Simulation summary

crystal, case, method, remark, Cu 2p3/2 core-level binding energy relative to E_F (calibrated against one experimental peak) [eV], copper 2p3/2 core-electron binding energy shift (ΔCEBE) from the same level in the substrate [eV]
bare Cu(100) surface, "surface Cu atom (bonded to 8 Cu, and to F of the adsorbate; 0.1 Å above the adsorbate-free surface's top heavy atom; one of 4 alike) beside reacted F2 (split into 2 × F (on Cu)), areal coverage of 0.99 per square nanometer", PBEsol ΔSCF on r²SCAN+rVV10 geometries, "its lab check passed, but had no case like this; other products may be lower", 932.17, -0.64